First-principles data

Sc5Al2N7 (space group R-3m), +1.5% isotropic strain within the (0001) plane
functional: PET-OMAD-S (machine-learned potential)
lattice thermal conductivity at 300 K, averaged over x, y and z: 13.29 W/(m K)
basal-plane (⊥ c) lattice thermal conductivity at T = 300 K: 13.23 W/(m K)
lattice thermal conductivity parallel to c (300 K): 13.43 W/(m K)
directionally averaged lattice thermal conductivity at 300 K without isotope scattering: 13.30 W/(m K)